compound	functional	remark	d(ad–F), shortest, most stable site [Å]	adatom height at the lowest-energy site, relative to the outermost atom of the clean surface [Å]	Bader charge at the most stable site [e]	adatom local spin magnetic moment, magnitude, by Hirshfeld analysis at the energetically most favorable site [μ_B]
lone Zn adatom on TiN(111) with F filling all the sites that the next N layer would occupy	r2SCAN+rVV10	an idealized termination	3.43	2.97	0.04	0.00